* tetragonal CrTaN$_2$ (P4/mmm), spins ferromagnetic: DFT (LDA) average DOS within approximately ±0.4 eV of the Fermi level 0.446 states/eV per atom, degree of spin polarisation around E$_F$ 3.88 %, largest local magnetic moment (spin contribution) 2.169 μB
* rhombohedral ZrNb$_5$N$_6$ (R32), at 3 GPa: DFT-PBE average DOS within approximately ±0.4 eV of the Fermi level 0.290 states/eV per atom
* monoclinic Ir$_3$Ni$_5$Ge$_2$Si$_6$ (Pm): DFT-PBEsol average DOS within approximately ±0.4 eV of the Fermi level 0.302 states/eV per atom
* Au4In7Sb (R3m): DFT-PBE average DOS within approximately ±0.4 eV of the Fermi level 0.364 states/eV per atom
* tetragonal Mo$_3$Ni$_2$Si$_{10}$ (I4/mmm), on the lattice of Co3Ni2Si10: LAK average DOS within approximately ±0.4 eV of the Fermi level 0.495 states/eV per atom
* WTi2HfS8 (P-6m2): PBE+D3(BJ) (remark: doubtful: the average over energy may be far from the value at the Fermi level itself, and can even change the other way) average DOS within approximately ±0.4 eV of the Fermi level 0.245 states/eV per atom
* trigonal Pb$_3$Si$_3$C$_4$Ge$_2$ (P3m1), on the lattice of Sn3Si3C4Ge2: rev-vdW-DF2 average DOS within approximately ±0.4 eV of the Fermi level 0.186 states/eV per atom
* RuCoNi2Si8 (P2/m): DFT-r2SCAN average DOS within approximately ±0.4 eV of the Fermi level 0.263 states/eV per atom
* monoclinic Mn$_5$Se$_8$ (C2/m): DFT-r2SCAN average DOS within approximately ±0.4 eV of the Fermi level 0.512 states/eV per atom, degree of spin polarisation around E$_F$ 10.84 %, largest local magnetic moment (spin contribution) 3.467 μB
* monoclinic HfW$_2$TiO$_8$ (P2/m), +1.2% biaxial strain in the (001) plane: DFT-PBEsol average DOS within approximately ±0.4 eV of the Fermi level 0.548 states/eV per atom, energy relative to the unstrained structure 2.490 meV/atom, average in-plane stress (tensile positive) 3.050 GPa
* orthorhombic TiWCo$_4$ (Pmma): DFT-r2SCAN average DOS within approximately ±0.4 eV of the Fermi level 1.045 states/eV per atom, degree of spin polarisation around E$_F$ -21.64 %, largest local magnetic moment (spin contribution) 1.649 μB
* trigonal Ag$_9$InSnBi (P3m1): DFT-r2SCAN average DOS within approximately ±0.4 eV of the Fermi level 0.310 states/eV per atom
* orthorhombic Ti$_2$NbCo$_9$ (Cmmm), +2.4% uniaxial strain along [100]: DFT-r2SCAN average DOS within approximately ±0.4 eV of the Fermi level 1.093 states/eV per atom, energy relative to the unstrained structure 6.339 meV/atom, uniaxial normal stress (compression negative) 7.687 GPa
* orthorhombic FeSO$_4$ (Cmcm), on the lattice of FeSeO4: DFT-r2SCAN (remark: doubtful) average DOS within approximately ±0.4 eV of the Fermi level 0.157 states/eV per atom, degree of spin polarisation around E$_F$ 50.80 %
* hexagonal Ni$_7$Al$_2$Ge$_2$ (P$\bar{6}$m2): DFT-PBEsol average DOS within approximately ±0.4 eV of the Fermi level 0.518 states/eV per atom
* hexagonal LuLaIr$_6$B$_4$ (P6/mmm): DFT-PBEsol average DOS within approximately ±0.4 eV of the Fermi level 0.361 states/eV per atom
* orthorhombic Hf$_2$ZrNbO$_8$ (Pmm2), -1% uniaxial strain along [100]: DFT-r2SCAN (remark: doubtful) average DOS within approximately ±0.4 eV of the Fermi level 0.257 states/eV per atom
* orthorhombic PbHf$_3$Se$_8$ (Cmmm), -0.75% uniaxial strain along [010]: DFT-PBEsol average DOS within approximately ±0.4 eV of the Fermi level 0.426 states/eV per atom, energy relative to the unstrained structure 0.505 meV/atom, uniaxial normal stress (compression negative) -0.752 GPa
* hexagonal CaIn$_2$ (P6$_3$/mmc): PBE+D3(BJ) average DOS within approximately ±0.4 eV of the Fermi level 0.183 states/eV per atom
* MoRuSiGe (Pmm2): DFT-PBEsol average DOS within approximately ±0.4 eV of the Fermi level 0.687 states/eV per atom
* hexagonal InSb (P6$_3$/mmc): revTPSS average DOS within approximately ±0.4 eV of the Fermi level 0.535 states/eV per atom, ΔE relative to the WZ phase 67.35 meV/atom
* TaMoS2Se2 (P3m1), +3% biaxial strain in the (0001) plane, other dimensions held: PBE+D3(BJ) (remark: doubtful: the average over energy may be far from the value at the Fermi level itself, and can even change the other way) average DOS within approximately ±0.4 eV of the Fermi level 0.373 states/eV per atom
* monoclinic Pd$_2$PtCo$_3$O$_6$ (C2/m), at 10 GPa: DFT-PBE average DOS within approximately ±0.4 eV of the Fermi level 0.271 states/eV per atom
* monoclinic ZrPdNi$_2$Si$_4$ (Pm), +4.5% biaxial strain in the (001) plane: DFT (LDA) average DOS within approximately ±0.4 eV of the Fermi level 0.439 states/eV per atom